Relaxed structures from a DFT study of Nb on Hf's site in a stack of amorphous HfO2 between TiN(001) electrodes

They can include metastable forms and reference structures, such as a clean host or a free molecule. Learned potentials proposed many of the starting structures, and made any amorphous part.

A periodic cell (Hf52N65NbO106Ti65), relaxed in r2SCAN:
289
Lattice="10.79 0 0 0 10.79 0 -0.3902 -0.1193 27.2244" pbc="T T T"
Ti 4.067 3.206 0.001
Ti 5.703 5.708 0.033
N 1.154 6.923 0.041
N 9.431 8.633 0.006
N 0.324 0.3 0.069
Ti 2.41 0.699 0.059
N 4.484 1.144 0.053
Ti 6.54 1.66 0.082
N 8.634 1.974 0.074
Ti 10.698 2.298 0.095
Ti 8.17 4.051 0.068
Ti 1.618 4.914 0.056
N 7.776 6.135 0.06
Ti 9.853 6.535 0.089
Ti 3.244 7.326 0.057
Ti 7.321 8.127 0.07
Ti 0.758 9.021 0.107
Ti 4.875 9.865 0.084
Ti 9.075 10.762 0.119
N 2.403 0.718 2.137
Ti 4.478 1.137 2.14
N 6.546 1.563 2.141
N 10.705 2.378 2.133
Ti 2.002 2.782 2.124
N 4.059 3.214 2.085
Ti 6.126 3.628 2.113
N 8.203 4.048 2.139
Ti 10.296 4.47 2.09
N 1.575 4.863 2.121
Ti 3.623 5.29 2.103
N 5.711 5.703 2.104
N 3.232 7.356 2.122
Ti 5.316 7.779 2.14
N 7.372 8.197 2.131
Ti 9.446 8.595 2.091
Ti 2.818 9.432 2.061
N 4.884 9.855 2.145
Ti 6.951 10.285 2.079
Ti 0.328 0.306 2.172
Ti 8.621 1.974 2.165
Ti 7.786 6.125 2.15
N 9.864 6.531 2.153
Ti 1.152 6.934 2.154
N 0.741 9.017 2.165
N 9.04 10.69 2.158
Ti 2.399 0.709 4.242
Ti 6.549 1.541 4.238
Ti 10.694 2.38 4.236
N 1.985 2.795 4.242
Ti 4.053 3.213 4.179
N 6.125 3.626 4.23
Ti 8.211 4.04 4.242
N 10.285 4.454 4.234
Ti 1.576 4.864 4.234
N 3.64 5.276 4.244
Ti 5.706 5.7 4.242
N 7.794 6.117 4.247
N 1.154 6.945 4.241
Ti 3.225 7.371 4.242
N 5.306 7.778 4.228
N 2.815 9.44 4.244
Ti 4.884 9.849 4.243
N 6.962 10.268 4.245
N 0.326 0.309 4.281
N 4.469 1.141 4.276
N 8.619 1.964 4.263
Ti 9.87 6.534 4.269
Ti 7.387 8.207 4.254
N 9.454 8.609 4.255
Ti 0.742 9.033 4.26
Ti 9.035 10.677 4.287
Ti 6.119 3.608 6.34
N 8.205 4.032 6.349
N 5.72 5.691 6.322
Ti 1.142 6.946 6.325
N 3.231 7.356 6.325
Ti 5.322 7.772 6.311
Ti 0.312 0.33 6.388
N 2.382 0.735 6.381
Ti 4.453 1.166 6.427
N 6.546 1.542 6.365
Ti 8.617 1.969 6.361
N 10.692 2.384 6.394
Ti 1.97 2.796 6.357
N 4.047 3.21 6.368
Ti 10.302 4.448 6.354
N 1.568 4.87 6.385
Ti 3.649 5.262 6.382
Ti 7.797 6.104 6.358
N 9.875 6.525 6.37
N 7.394 8.189 6.353
Ti 9.476 8.606 6.399
N 0.738 9.031 6.364
Ti 2.81 9.441 6.428
N 4.891 9.854 6.358
Ti 6.964 10.257 6.395
N 9.036 10.68 6.401
Ti 3.229 7.348 8.31
N 6.125 3.617 8.392
Ti 8.219 3.967 8.404
Ti 5.711 5.712 8.372
Ti 9.957 6.494 8.439
N 1.169 6.965 8.431
N 5.312 7.772 8.414
Ti 7.398 8.207 8.408
Ti 0.715 9.002 8.411
Ti 4.949 9.773 8.41
Ti 2.377 0.799 8.485
N 4.465 1.097 8.458
Ti 6.508 1.549 8.467
N 8.58 1.948 8.512
Ti -0.112 2.435 8.541
N 1.955 2.818 8.469
N 10.288 4.453 8.453
Ti 1.525 4.873 8.515
N 3.643 5.319 8.545
N 7.808 6.093 8.489
N 2.826 9.419 8.544
Ti 9.007 10.698 8.476
N 0.316 0.33 8.563
Ti 4.063 3.199 8.568
N 9.491 8.6 8.569
N 6.961 10.228 8.584
O 5.734 5.74 10.427
O 10.369 2.289 10.513
O 8.18 4.03 10.457
O 7.626 8.134 10.487
O 0.753 9.227 10.526
O 2.43 0.586 10.622
O 6.51 1.307 10.572
Nb 4.402 1.441 10.557
O 1.67 5.186 10.585
Hf 7.69 5.965 10.635
O 9.83 6.481 10.6
O 4.79 10.046 10.596
O 4.051 3.35 10.705
Hf 3.765 5.344 10.741
Hf 2.843 9.256 10.667
O 8.992 10.645 10.696
O 3.424 7.386 11.107
Hf 0.293 0.578 11.205
Hf 9.715 8.492 11.167
Hf 8.296 2.206 11.264
Hf 6.755 9.887 11.259
Hf 0.54 5.584 12.18
O 5.705 8.484 12.534
O 8.331 9.008 12.639
O 4.166 1.653 12.738
O 7.641 6.124 12.688
O 1.278 1.371 12.787
O 9.586 1.56 12.813
O 7.225 3.041 12.765
O 4.224 5.436 12.822
O 10.498 7.412 12.776
O 2.644 9.275 12.815
O -0.112 9.92 12.791
O 6.989 0.276 12.936
O 10.003 4.323 12.978
O 1.878 4.007 13.053
Hf 3.98 7.494 13.276
O 1.874 6.609 13.525
Hf 2.823 0.45 13.694
Hf 3.794 3.58 13.652
Hf 7.193 7.782 13.813
Hf 8.965 10.652 13.805
Hf 7.785 4.487 13.883
Hf 0.396 2.853 13.954
Hf 0.838 8.472 14.133
O 5.475 7.188 14.687
O 4.439 10.3 14.718
Hf 6.106 0.743 14.76
O 2.464 2.193 14.814
O 7.384 9.413 15.01
O 5.016 2.364 15.121
O 6.263 4.716 15.107
O 8.055 1.184 15.167
O 2.945 7.901 15.17
O 1.762 10.161 15.159
O 9.946 9.582 15.309
O 8.958 3.879 15.391
O 0.586 4.632 15.436
O 8.181 6.559 15.365
O -0.074 1.554 15.499
O 3.444 4.519 15.467
Hf 2.056 5.978 15.6
O 0.3 7.169 15.792
Hf 9.758 5.524 16.408
Hf 6.211 6.221 16.398
Hf 3.76 9.427 16.44
Hf 3.548 2.625 16.588
Hf 0.426 10.637 16.638
O 6.21 -0.018 16.729
Hf 9.042 2.295 16.654
Hf 8.02 9.634 16.934
O 3.282 0.677 17.071
O 4.79 7.774 17.122
O 9.345 0.419 17.407
O 7.372 2.425 17.679
O 10.206 3.64 17.708
O 7.683 5.277 17.708
O 2.107 6.371 17.676
O 1.986 9.3 17.71
O 5.021 5.208 17.811
O 7.26 7.883 17.845
O 4.947 2.523 18.026
O 2.379 3.597 17.989
O 10.141 9.105 17.985
O 1.02 1.095 18.134
O 10.062 6.416 18.276
Hf 0.807 7.749 18.525
O 4.497 9.895 18.482
Hf 5.958 0.834 18.671
Hf 6.401 3.86 18.686
O 7.574 10.42 18.85
Hf 3.291 5.231 18.948
Hf 2.682 0.116 19.055
Hf 0.689 2.887 19.125
Hf 5.385 8.106 19.053
Hf 8.318 6.527 19.408
Hf 9.533 10.389 19.586
O 9.744 1.605 19.798
O 3.8 7.053 19.934
O 6.83 2.128 20.079
O 6.386 6.642 20.091
O 0.714 10.041 20.111
O 4.44 1.019 20.198
O 4.699 4.222 20.231
O 7.621 4.552 20.244
O 8.658 8.489 20.19
O 1.96 1.639 20.428
O 2.069 4.367 20.407
O 1.156 7.093 20.394
O 10.344 3.83 20.554
O 5.964 9.351 20.61
O 3.065 9.649 20.762
Hf 8.538 2.812 20.871
O 9.367 6.26 21.201
Hf 3.443 2.847 21.485
Hf 0.447 5.367 21.506
Hf 5.76 5.373 21.678
Hf 1.513 -0.017 21.839
Hf 2.794 7.641 21.769
Hf 7.664 9.07 21.844
Hf 4.724 10.446 21.812
O 9.07 10.623 21.796
O 3.3 0.962 22.562
O 6.662 7.241 22.645
O 4.982 3.503 22.701
O 4.177 6.171 22.665
O 8.426 2.372 22.782
O 1.725 6.235 22.829
O 4.279 8.669 22.78
O 1.718 9.116 22.926
O 2.227 3.543 22.954
O 7.095 4.782 23.018
O 6.445 10.381 22.962
O 0.545 1.209 23.056
O 10.083 4.809 23.121
Hf 8.552 6.202 23.071
O 8.997 8.209 23.113
Hf 9.438 0.988 23.595
Hf 2.963 5.227 24.303
Hf 5.175 7.553 24.301
Hf 5.939 3.591 24.604
Hf 1.731 2.38 24.667
O 5.128 5.55 24.993
O 3.089 7.251 24.99
Hf 2.329 9.271 24.975
O 8.569 10.516 24.964
O 6.119 1.612 25.081
O 10.359 2.299 25.067
O 3.616 3.302 25.106
Hf 9.849 4.313 25.11
O 9.256 6.386 25.064
O 6.944 8.274 25.125
Hf 9.211 8.47 25.128
O 4.549 9.534 25.132
Hf 6.4 10.444 25.072
O 2.131 0.5 25.175
O 7.862 3.885 25.25
O 1.202 4.554 25.158
O 0.344 8.925 25.223
N 1.609 2.632 27.086
N 5.732 3.552 27.08
N 2.434 9.287 27.141
N 9.905 4.325 27.215
N 3.246 5.176 27.188
N 4.922 7.648 27.209
N 6.57 10.203 27.188

A periodic cell (Hf52N65NbO106Ti65), relaxed in r2SCAN:
289
Lattice="10.79 0 0 0 10.79 0 -0.3902 -0.1193 27.2244" pbc="T T T"
Ti 2.437 0.682 0.048
Ti 5.731 5.683 0.025
N 1.182 6.902 0.035
N 9.459 8.609 -0.001
N 0.351 0.276 0.062
N 4.511 1.12 0.052
Ti 6.561 1.638 0.066
N 8.657 1.954 0.064
Ti 10.725 2.275 0.081
Ti 8.195 4.03 0.054
Ti 1.648 4.882 0.053
N 7.803 6.112 0.053
Ti 9.881 6.52 0.088
Ti 3.269 7.296 0.05
Ti 7.347 8.103 0.061
Ti 0.786 8.996 0.099
Ti 4.901 9.842 0.072
Ti 9.106 10.739 0.111
N 2.435 0.691 2.115
Ti 4.511 1.109 2.145
N 6.58 1.535 2.126
Ti 8.661 1.944 2.149
N 10.739 2.349 2.118
Ti 2.033 2.759 2.081
N 4.092 3.187 2.086
Ti 6.156 3.6 2.09
N 8.236 4.02 2.129
Ti 10.325 4.438 2.093
N 1.608 4.833 2.114
Ti 3.66 5.262 2.096
N 5.744 5.674 2.098
Ti 7.821 6.097 2.14
N 9.898 6.501 2.147
Ti 1.187 6.897 2.141
N 3.265 7.327 2.116
Ti 5.346 7.743 2.133
N 7.405 8.166 2.122
Ti 9.48 8.568 2.084
Ti 2.855 9.4 2.055
N 4.917 9.821 2.13
Ti 6.978 10.255 2.067
N 9.073 10.66 2.143
Ti 0.363 0.282 2.169
N 0.774 8.987 2.155
Ti 2.437 0.679 4.21
N 4.51 1.103 4.226
Ti 6.59 1.51 4.231
N 8.665 1.93 4.241
Ti -0.044 2.352 4.211
Ti 4.086 3.184 4.195
N 6.165 3.59 4.219
Ti 8.243 4.006 4.237
N 10.325 4.42 4.22
Ti 1.62 4.832 4.215
N 3.681 5.249 4.234
Ti 5.746 5.659 4.23
N 7.833 6.078 4.243
N 1.195 6.907 4.238
Ti 3.264 7.328 4.229
N 5.344 7.738 4.224
Ti 7.427 8.164 4.243
N 9.493 8.57 4.246
N 2.853 9.403 4.241
Ti 4.926 9.811 4.236
N 7.002 10.231 4.23
N 0.365 0.27 4.26
N 2.025 2.759 4.25
Ti 9.912 6.498 4.259
Ti 0.78 8.987 4.255
Ti 9.073 10.637 4.259
Ti 4.517 1.085 6.303
Ti 8.665 1.913 6.329
N -0.054 2.34 6.349
N 4.098 3.167 6.347
Ti 6.197 3.568 6.324
N 8.255 3.987 6.349
Ti 10.33 4.41 6.335
N 5.766 5.652 6.322
Ti 1.192 6.917 6.33
N 3.275 7.326 6.338
Ti 5.358 7.736 6.316
N 4.938 9.806 6.341
Ti 0.365 0.276 6.351
N 2.441 0.681 6.357
N 6.595 1.494 6.355
Ti 2.03 2.747 6.433
N 1.615 4.836 6.356
Ti 3.699 5.255 6.396
Ti 7.833 6.067 6.362
N 9.918 6.485 6.361
N 7.434 8.146 6.351
Ti 9.513 8.559 6.387
N 0.781 8.987 6.362
Ti 2.855 9.4 6.41
Ti 7.01 10.209 6.372
N 9.084 10.63 6.377
N 4.533 1.098 8.408
N 2.034 2.789 8.45
Ti 4.171 3.124 8.376
N 6.179 3.541 8.412
Ti 8.267 3.889 8.412
N 10.338 4.404 8.428
Ti 5.761 5.649 8.377
Ti 9.992 6.44 8.426
Ti 3.292 7.295 8.366
N 5.362 7.719 8.4
Ti 7.423 8.152 8.412
Ti 0.756 8.953 8.415
Ti 4.967 9.816 8.413
N 0.364 0.283 8.507
Ti 2.475 0.722 8.473
Ti 6.57 1.475 8.473
N 8.683 1.899 8.452
Ti -0.068 2.381 8.467
Ti 1.578 4.893 8.46
N 7.854 6.031 8.508
N 1.213 6.914 8.454
N 9.53 8.542 8.546
N 2.864 9.381 8.53
Ti 9.076 10.659 8.457
N 3.714 5.244 8.569
N 7.015 10.168 8.559
O 0.151 2.373 10.449
O 6.693 1.212 10.466
Nb 2.173 2.715 10.517
O 8.187 3.928 10.549
O 5.795 5.639 10.451
O 7.641 8.092 10.484
O 0.759 9.198 10.543
O 4.854 9.879 10.481
O 2.309 0.62 10.579
O 1.688 4.879 10.594
O 9.881 6.426 10.604
O 9.107 10.522 10.592
Hf 7.761 5.9 10.652
Hf 2.92 9.341 10.675
Hf 3.865 5.377 10.808
O 3.318 7.359 10.969
Hf 9.7 8.464 11.142
Hf 6.747 9.956 11.133
Hf 0.191 0.483 11.211
O 3.803 3.418 11.48
Hf 7.848 2.267 11.638
Hf 0.538 5.607 12.192
O 5.674 8.552 12.549
O 8.334 9.106 12.613
O 1.326 1.512 12.686
O 9.524 1.585 12.656
O 7.603 6.189 12.694
O 7.044 0.439 12.825
O 10.462 7.441 12.783
O 2.663 9.295 12.804
O 4.254 5.59 12.889
O -0.077 9.998 12.868
O 6.795 3.224 12.984
O 10.023 4.37 12.975
O 4.373 1.49 13.137
O 1.854 4.097 13.118
Hf 3.972 7.575 13.353
O 1.841 6.662 13.538
Hf 3.881 3.57 13.626
Hf 2.786 0.466 13.701
Hf 7.163 7.897 13.771
Hf 8.942 10.727 13.841
Hf 0.407 2.939 13.971
Hf 7.602 4.678 14.048
Hf 0.794 8.488 14.161
Hf 5.938 0.853 14.603
O 2.433 2.233 14.817
O 5.472 7.342 14.753
O 4.392 10.278 14.763
O 7.349 9.542 14.95
O 7.936 1.298 15.087
O 6.112 4.842 15.23
O 2.898 7.929 15.21
O 1.728 10.185 15.187
O 5.03 2.496 15.283
O 8.116 6.579 15.337
O 9.894 9.588 15.315
O -0.187 1.538 15.401
O 8.884 3.957 15.377
O 0.54 4.636 15.475
O 3.389 4.566 15.469
Hf 2.022 5.994 15.604
O 0.231 7.178 15.777
Hf 9.723 5.565 16.429
Hf 6.154 6.387 16.48
Hf 3.707 9.482 16.476
Hf 8.938 2.329 16.596
Hf 3.493 2.699 16.591
Hf 0.35 10.653 16.634
O 6.137 0.06 16.71
Hf 7.883 9.738 16.92
O 3.251 0.737 17.108
O 4.709 7.832 17.178
O 9.258 0.468 17.371
O 7.291 2.494 17.643
O 10.124 3.654 17.684
O 7.645 5.357 17.725
O 2.05 6.431 17.689
O 1.934 9.351 17.733
O 7.185 7.957 17.823
O 4.975 5.308 17.854
O 2.296 3.67 17.992
O 10.113 9.17 17.993
O 0.948 1.133 18.11
O 4.854 2.617 18.093
O 10.026 6.47 18.291
O 4.457 9.958 18.515
Hf 5.882 0.91 18.647
Hf 0.766 7.808 18.563
Hf 6.349 3.926 18.679
O 7.502 10.491 18.863
Hf 3.233 5.279 18.956
Hf 2.624 0.163 19.057
Hf 0.623 2.923 19.099
Hf 5.315 8.161 19.107
Hf 8.282 6.566 19.426
Hf 9.473 10.425 19.578
O 9.69 1.635 19.807
O 3.746 7.099 19.961
O 6.793 2.197 20.055
O 6.35 6.703 20.105
O 0.668 10.066 20.107
O 4.412 1.072 20.243
O 4.654 4.28 20.245
O 8.612 8.529 20.18
O 7.564 4.61 20.255
O 1.913 1.672 20.416
O 2.033 4.396 20.424
O 1.116 7.125 20.423
O 10.291 3.883 20.519
O 5.926 9.377 20.649
O 3.034 9.687 20.775
Hf 8.492 2.86 20.867
O 9.334 6.288 21.212
Hf 3.424 2.867 21.461
Hf 0.424 5.389 21.504
Hf 5.744 5.391 21.677
Hf 1.474 -0.006 21.836
Hf 2.762 7.66 21.793
Hf 4.687 10.481 21.839
O 9.051 10.629 21.807
Hf 7.638 9.084 21.859
O 3.25 0.986 22.581
O 4.967 3.519 22.693
O 4.165 6.196 22.673
O 6.642 7.251 22.659
O 8.39 2.379 22.769
O 1.708 6.237 22.839
O 4.23 8.701 22.82
O 1.67 9.129 22.927
O 2.223 3.552 22.954
O 7.083 4.785 23.015
O 6.427 10.393 22.973
O 0.521 1.23 23.051
O 10.063 4.806 23.11
Hf 8.534 6.205 23.083
O 8.983 8.214 23.113
Hf 9.415 1.005 23.585
Hf 2.972 5.211 24.288
Hf 5.174 7.548 24.309
Hf 1.745 2.363 24.648
Hf 5.949 3.582 24.588
O 5.137 5.539 24.988
O 3.094 7.236 24.997
Hf 2.349 9.258 24.958
O 8.586 10.509 24.958
O 6.137 1.602 25.07
O 10.366 2.296 25.066
O 3.633 3.284 25.093
Hf 9.867 4.308 25.101
O 9.275 6.383 25.061
O 6.959 8.26 25.125
Hf 9.234 8.467 25.12
O 4.566 9.525 25.148
Hf 6.418 10.432 25.078
O 2.141 0.482 25.167
O 7.881 3.879 25.236
O 1.215 4.54 25.154
O 0.369 8.898 25.226
N 1.636 2.61 27.066
N 5.759 3.531 27.067
N 2.46 9.265 27.13
Ti 3.701 3.068 27.208
N 9.93 4.307 27.208
N 3.272 5.149 27.184
N 4.948 7.624 27.198
N 6.598 10.179 27.188
